Calculated properties

When the MoCl4–O bond-breaking step MoOCl4* → MoCl4* + O* on Si-terminated t-MoSi2(112) with 6.5 CH3 nm⁻² preadsorbed (A = 1.24 nm²) is calculated with harmonic transition-state theory on RPBE//rev-vdW-DF2 (remark: the surface itself rearranges; the layer rearranges into a higher form than its reference, and a lower one may exist; an adsorbed state may be short-lived; the layer has a lower arrangement that the search missed; the saddle has no imaginary mode on a rigid slab; may include a further rebuilding of the surface; may be too fast, as any rise to the separated fragments isn't counted; the reactant is unbound in this method, so this means little), the log10 k_fwd (s⁻¹) at 200 °C is 4.6, the log10 k_fwd (s⁻¹) at 300 °C is 6.2 and the log10 k_fwd (s⁻¹) at 400 °C is 7.4.
When the reaction Al(CH3)2Cl* + RuCl4* → Al(CH3)2Cl2* + RuCl3* on the Al/Ru-terminated RuAl(110) surface is calculated with harmonic transition-state theory on r2SCAN+rVV10//rev-vdW-DF2 (remark: the same calculation in rev-vdW-DF2 missed its lab check on barriers; the energy of spin polarization is rev-vdW-DF2's; close to its periodic image, so may depend on the cell's size; only an estimate, as no saddle converged; the slab's lower magnetic state isn't used; further bonds break past the saddle), the log10 of the forward rate constant in s⁻¹ at 200 °C, per site at unit coverages is -2.8, the log10 of the forward rate constant in s⁻¹ at 300 °C, per site at unit coverages is 0.0 and the log10 of the forward rate constant in s⁻¹ at 400 °C, per site at unit coverages is 1.9.
When cyclo[C(CHCH2)CH(O)CHCHCH]* → cyclo[C(CHCH)CH(O)CHCHCH]* + H* on Rh(100) is calculated with harmonic transition-state theory on optB88-vdW//rev-vdW-DF2 (remark: the same calculation in rev-vdW-DF2 missed its lab check on barriers), the log10 k_fwd (s⁻¹) at 200 °C is 7.7, the log10 k_fwd (s⁻¹) at 300 °C is 8.6, the log10 k_fwd (s⁻¹) at 400 °C is 9.2 and the 300 °C reverse rate constant per site at unit coverages, log10(k/s⁻¹) is 8.2.
We ran harmonic transition-state theory on optB88-vdW//rev-vdW-DF2 on the reaction Al(CH3)I* → AlI* + CH3* on Al/Cu-terminated η2-CuAl(001) (axes b < c < a) (remark: the same calculation in rev-vdW-DF2 missed its lab check on barriers) and found that its log10 k_fwd (s⁻¹) at 200 °C is 5.6, its log10 k_fwd (s⁻¹) at 300 °C is 6.7, its log10 k_fwd (s⁻¹) at 400 °C is 7.5 and its 300 °C reverse rate constant per site at unit coverages, log10(k/s⁻¹) is 6.1.